the gas-phase ion-pair formation e⁻ + CO2 → CO⁺ + O⁻ + e⁻ by r2SCAN-D4//ωB97X-D3(BJ) (remark: not checked against measurements) -> thermochemical threshold energy at 0 K 18.19 eV
Ce-doped t-Hf$_{0.5}$Zr$_{0.5}$O$_2$ (P42/nmc, 6.25% Ce on cation sites), fully relaxed Hf$_{15}$Zr$_{15}$Ce$_2$O$_{64}$ supercell, one special quasi-random structure by r2SCAN (remark: not checked against measurements) -> mean optical permittivity 5.05
WN (space group Pm-3m), Ag on W's site, rich limits set by the pure elements or spontaneous vacancies, ignoring other compounds by r2SCAN (remark: not checked against measurements) -> solution energy (W-rich, Ag from bulk Ag) 4.65 eV, solution energy (N-rich, Ag from bulk Ag) 3.69 eV
a 5-atom Au cluster on Ir(111), unreacted with the surface by r2SCAN+rVV10 (remark: this method missed its lab check) -> energy of the heaped or upright form less the flat-lying form 0.33 eV
4-atom Pd nucleus on a Co(0001) substrate, lowest-energy structure found, unreacted with the surface by RPBE (remark: the same calculation in r2SCAN+rVV10 missed its lab check; this method wrongly makes the bulk metal magnetic) -> energy per atom relative to the bulk metal 0.09 eV
the Si adatom on Si-terminated W5Si3-type W5Si3(110), top atoms shifted to the lowest form found in the cut's own cell by RPBE (remark: not checked against measurements) -> effective formation energy (against the bulk, stoichiometric crystal at 300 °C) 0.85 eV
quartz (silica) (space group P3$_2$21, #154), (H$_{i}$ + Ga$_{Si}$) complex, charge 0, C1 symmetry, local vibrational mode: the only one, mainly a stretch of O-H by HSE06 at r2SCAN's lattice -> harmonic wavenumber 3589 cm-1
beta-silicon nitride (space group P6$_3$/m, #176), (Hf$_{Si}$ + B$_{Si}$) complex, charge -1, C1 but nearly Cs symmetry, atom: the defect's B, with 4 N as neighbours by r2SCAN -> single-atom (Einstein) wavenumber (stiffest axis, with all other atoms held) 812 cm-1, single-atom (Einstein) wavenumber (middle axis, with all other atoms held) 759 cm-1, single-atom (Einstein) wavenumber (softest axis, with all other atoms held) 526 cm-1
bixbyite In2O3 (space group Ia-3), Ag on In's site, charge 0, on the In site with 6 O at 2.13 to 2.23 Å, atom: O with 1 Ag at 2.00 Å and 3 In at 2.22 to 2.25 Å, 2.0 Å from the defect by PBEsol ΔSCF on r2SCAN geometries (remark: such values missed their lab check) -> core-level O 1s binding-energy shift (relative to the perfect crystal) 0.23 eV
pristine RuAl (110) facet, surface Ru atom (bonded to 6 Al and 4 Ru, and to F of the adsorbate; level with the adsorbate-free surface's top heavy atom; one of 2 alike) beside reacted F2 (split into 2 × F (on Al and Ru)), adsorbed at a surface density of 1.00 × 10¹⁴ per cm² by RPBE ΔSCF on r2SCAN+rVV10 geometries (remark: its lab check passed, but had no case like this; its calibration, in a metal, may not carry over; other products may be lower) -> core-level Ru 3d5/2 binding energy (from the Fermi level, calibrated to one measured line) 278.57 eV
(CH$_3$)$_3$CNH$_2$ adsorbed on the N termination of epsilon-TaN(10$\bar{1}$1) by rev-vdW-DF2 (remark: this method missed its lab check) -> adsorption energy (negative if bound) -1.96 eV, formation energy (against CH4(g), NH3(g) and H2(g)) 0.64 eV
neutral Ca atom interacting with a neutral Zn atom in vacuum, head-on approach along the lowest potential curve found, at the stated c.m. energy by scalar-relativistic r2SCAN (remark: not checked against measurements) -> distance of closest approach (at 1 eV) 2.382 Å, distance of closest approach (at 3 eV) 2.000 Å, distance of closest approach (at 10 eV) 1.575 Å, distance of closest approach (at 30 eV) 1.261 Å, distance of closest approach (at 100 eV) 0.965 Å, distance of closest approach (at 300 eV) 0.721 Å
Ru(0001), with a quarter layer of O in hcp hollows (2×2), surface Ru atom (bonded to 9 Ru, and to O of the adsorbate; 1.2 Å below the adsorbate-free surface's top heavy atom) beside intact adsorbed acetylacetone (enol), coverage 0.99 per nm² by RPBE ΔSCF on r2SCAN+rVV10 geometries (remark: its lab check passed, but had no case like this) -> core-level Ru 3d5/2 binding energy (from the Fermi level, calibrated to one measured line) 279.73 eV, core-level Ru 3d5/2 binding-energy shift (relative to the substrate's own line) -0.26 eV
the reaction AlHF2* → AlF2* + H* on Al/Ni-terminated NiAl(110) by RPBE//rev-vdW-DF2 (remark: this method puts whole depositions too far uphill) -> reaction energy (each species adsorbed separately) -0.12 eV
CH$_3$NCH$_2$ adsorbed on NiSi(111) exposing both Ni and Si atoms by rev-vdW-DF2 -> zero-point energy change on adsorption 0.08 eV, net Bader charge on the adsorbate -1.38 e, work function change on adsorption (one adsorbate per 1.16 nm²) -0.68 eV, highest harmonic wavenumber of the adsorbate 3016 cm-1
vapor-phase NH$_3$ addition to MoOCl$_3$ producing Mo(NH$_2$)(OH)Cl$_3$ by ωB97X-D3(BJ) -> H-N distance (broken bond, in the product) 3.38 Å, H-N Mayer bond order (broken bond, in the product) 0.00, Mo-N distance (new bond in the product) 1.88 Å, Mo-N Mayer bond order (new bond in the product) 1.35, H-O distance (new bond in the product) 0.97 Å, H-O Mayer bond order (new bond in the product) 0.92
Si(100)-(2×1):H with one H per dimer atom, etch step (*Si)2(*SiH)CF + HF(g) → (*Si)(*SiH)CHF + *SiF (HF breaking the C-Si back bond; C in place of the reacting Si atom), lateral cell size: 1.18 nm² by RPBE//r2SCAN+rVV10 (remark: r2SCAN+rVV10 missed its lab check on barriers) -> activation barrier (from the adsorbed state) 1.72 eV, transition-state energy (relative to the separated reactants) 1.67 eV, reverse barrier 2.04 eV
the gas-phase ion-pair formation e⁻ + GeH2(SiH3) → GeH(SiH3)⁺ (rearranged) + H⁻ + e⁻ by CCSD(T)//ωB97X-D3(BJ) (remark: not checked against measurements) -> thermochemical threshold energy at 0 K 9.93 eV
solution-phase equilibrium [Ge(C$_2$O$_4$)(OH)$_3$(H$_2$O)]⁻ ⇄ [Ge(C$_2$O$_4$)(OH)$_4$]²⁻ + H⁺ (solvent: water), ligand, in any protonation state: oxalate by ωB97M-V/SMD//B3LYP-D4 with no outer waters and a literature proton hydration energy (remark: this method missed its lab check; the method's mean absolute error on like measurements is 4.1 log units) -> pKa at 25 °C 5.4, standard Gibbs energy of reaction at 25 °C 31.0 kJ/mol
bond scission in CH$_2$C* yielding CHC* + H* on Si-terminated HfSi(210) (axes chosen so that b < c < a) by r2SCAN+rVV10//rev-vdW-DF2 (remark: the same calculation in rev-vdW-DF2 missed its lab check) -> activation barrier from the adsorbed reactant 1.11 eV
single Cu adatom at an A-type step on Cu(111) with 50% Ti in the edge row, at every other site by r2SCAN+rVV10 (remark: the added element's arrangement is assumed) -> energy at the step's foot relative to the terrace -0.722 eV
gas-phase reaction W(PF3)4 → W(PF3)3 + PF3 by PBE0-D3(BJ) -> W-P distance to the leaving ligand in the reactant 2.339 Å, total Wiberg-Mayer bond order to the leaving ligand 0.78, relaxed force constant of the bond that breaks 183 N/m, Bader charge on the leaving ligand in the reactant -0.15 e, electronic dissociation energy to unrelaxed fragments 211 kJ/mol
gaseous AlH(NHMe), name: hydrido(methylamido)aluminium by ωB97M-V without VV10//ωB97X-D3(BJ) -> dipole moment 1.08 D
PtTl2 (space group I4/mcm), r2SCAN structure by LAK + Boltzmann transport with a constant mean free path (remark: the same calculation in r2SCAN missed its lab check) -> apparent carrier density from the size of the mean Hall coefficient at 295 K 1.29 ×10²² cm⁻³, Hall mobility at 295 K per nm of mean free path 2.89 cm²/(V s)